Calculated properties

an O vacancy with added 2 F near the interface of amorphous Al2O3 on bixbyite In2O3(001), 1.9 Å into the amorphous Al2O3 from interface 1 | hybrid DFT (HSE06) (remark: one site in one model; includes a wider rearrangement of the stack; a lower structure may be missing; not checked against measurements) | binding energy (positive if bound) relative to 2 separate atoms of interstitial F 5.2 Å into the amorphous Al2O3 (Fermi level at the VBM of bixbyite In2O3) 1.19 eV